| Compound | Symmetry | System | Theory | Bader charge of Se (one atom 1.5 Å from the defect's centre) [e] | Bader charge of Se (mean over 2 atoms 3.2 Å from the defect's centre) [e] | Bader charge of Se (mean over 2 atoms 3.3 Å from the defect's centre) [e] | Bader charge of Se (one atom 4.2 Å from the defect's centre) [e] | Bader charge of Se (one atom 4.4 Å from the defect's centre) [e] | Bader charge of Zn (mean over 2 atoms 4.5 Å from the defect's centre) [e] |
|---|---|---|---|---|---|---|---|---|---|
| zinc blende ZnSe | #216 | In$_\text{Zn}$–Li$_\text{Zn}$, net charge 0 e | r2SCAN | -0.86 | -0.90 | -0.79 | -0.90 | -0.79 | 0.80 |